Simulation summary

Ir3In (space group I4/mmm, No. 139)
functional: DFT (r2SCAN)
mass density: 18.65 g cm⁻³
mean nearest-neighbour distance: 2.777 Å
a-axis lattice constant: 3.993 Å
c lattice constant: 7.722 Å
avg. NN distance at the Ir site (12 neighbors): 2.793 Å

ZrMoS4 (space group Pmmn, No. 59), +1.2% uniaxial strain parallel to [100]
functional: r2SCAN+D3(BJ)
atomic volume: 20.0 Å³ per atom

CsBaSb (space group P4/nmm)
functional: DFT (r2SCAN)
atomic volume: 53.4 Å³ per atom

NiAs-type AlP (space group P63/mmc), at 4 GPa
functional: TPSS
DOS within ~0.2 eV of EF: 0.124 states/eV per atom